Simulation summary

crystal  space group  system  method  remark  result
TlMnAsI6 (11-20)  P312  14.6-Å-thick slab  DFT-HSE06  -  magnetization M 0.6 μ_B/atom
NiIn3 (100)  P4_2/mnm  10.1-Å-thick slab  DFT-PBEsol  -  average DOS within approximately ±0.2 eV of the Fermi level 0.563 states/eV per atom
Be2SnSiP4  I-4  Ga replacing Be (site 1 of 2), 1-in-10 replacement  DFT-r2SCAN  -  lattice parameter a 5.281 Å; length of lattice vector c 10.61 Å; average distance from the dopant site to its 4 nearest neighbors 2.334 Å; change in average atomic volume 1.356 %
Rb2AsOF5  I4mm  -  DFT-HSE06  -  enthalpy of formation -2.4 eV atom⁻¹
Sc2IrCrO8  Cmmm  neutral O monovacancy (next to 1 Cr and 2 Sc), supercell of 24 atoms  DFT-r2SCAN  -  average outward movement of the atoms coordinating the defect site 0.210 Å; maximum host-atom displacement 0.350 Å
Y2Sc6SbAs7  Imm2  -  TM  doubtful: it includes the strain energy of another functional's geometry  YSc3Sb4–YSc3As4 mixing energy (Cmmm endmembers as reference) 21.03 meV atom⁻¹
zircon-type LuVO4  I4_1/amd  W replacing Lu, 25% W-doped  r2SCAN+rVV10  -  total magnetic moment per cell 1 μB; maximum site-projected spin moment 1.322 μB
tetragonal perovskite SrHfO3  -  Re replacing Hf, 1-in-8 replacement  DFT (LDA)  -  total magnetic moment per cell 3 μB; maximum site-projected spin moment 1.954 μB
TaPt2Si3  -  (010) film, around 9 Å in thickness, indices relative to the ordered structure's axes  DFT-HSE06  -  calculated bandgap energy 0.0 eV
Pt9CuIn2  P4/mmm  neutral C interstitial, 24-atom cell  r2SCAN+SOC  -  average DOS within approximately ±0.4 eV of the Fermi level 0.671 states/eV per atom
ScAlAs2S8  P-4  -  DFT-HSE06  -  density 2.516 g/cm3; mean nearest-neighbour (NN) spacing 2.205 Å; average distance from Sc to its 4 nearest neighbors 2.459 Å; average distance from Al to its 4 nearest neighbors 2.278 Å
V5MoFe4 (110)  P4/mmm  4.1-Å-thick slab  vdW-DF2  doubtful  work function φ 4.8 eV
CaIn2Bi  P4/mmm  neutral In-on-Bi antisite, 32-atom cell  DFT-r2SCAN  -  average DOS within approximately ±0.4 eV of the Fermi level 0.429 states/eV per atom
TiAl  Pmma  (010) surface, 5.8 Å film  MACE-MPA-0 (machine-learned potential)  -  surface energy per unit area 1.5 J/m2
TiTa2 (110)  I4/mmm  9.3-Å-thick slab  TASK  -  average DOS within approximately ±0.2 eV of the Fermi level 1.303 states/eV per atom
RuNiCu2Al4  Amm2  neutral antisite Ni on the Ru sublattice, supercell of 32 atoms  HISS  -  average DOS within approximately ±0.4 eV of the Fermi level 0.235 states/eV per atom
Ca2PbI6  P-31m  -  HSE06+SOC  -  calculated largest eigenvalue gap in the neighborhood of the Fermi level 3.572 eV; calculated E_LUMO − E_HOMO 3.572 eV
Nb3VAu2  Amm2  -  DFT-PBEsol  -  speed of sound (longitudinal, polycrystalline) 4.755 km s⁻¹; polycrystalline shear wave velocity 2.235 km s⁻¹; Debye temperature derived from elastic moduli 294.5 K
Fe8Ga  Immm  -  DFT-r2SCAN  doubtful  volume per atom 12 A^3/atom
β-Ge3N4  -  Cu replacing Ge, 1-in-18 replacement  DFT-PBEsol  -  total magnetic moment per cell 3 μB; maximum site-projected spin moment 0.784 μB
CaFe2BiO6  R3  Mn substituting for Fe (site 2 of 2), 1 in 8  DFT-r2SCAN  -  lattice parameter a 5.455 Å; length of lattice vector c 13.36 Å; average distance from the dopant site to its 6 nearest neighbors 1.916 Å; change in average atomic volume -0.119 %
TiNi3Zn2  P-3m1  -  DFT (LDA)  -  average DOS within approximately ±0.4 eV of the Fermi level 0.697 states/eV per atom
Ba2CdAsBi  Cmc21  (100) surface, 9.4 Å film  TASK  -  ionization energy 3.1 eV
MgCd2S3  Cm  neutral Mg monovacancy (site 2 of 2), supercell of 36 atoms  DFT-r2SCAN  -  total magnetic moment per cell 1.988 μB; maximum site-projected spin moment 0.279 μB